Within HSE06, La2NCl3 in Ibam is found to have a calculated min. direct gap of 4.47 eV.
Within HSE06, HfSnO4 in Cmmm, orthorhombic is found to have a calculated min. direct gap of 4.11 eV.
LiSbTeO6 in P312 was studied in HSE06, where its calculated min. direct gap equals 4.18 eV.
Lu3O3SCl in R-3m was studied in HSE06, where its calculated min. direct gap equals 4.35 eV.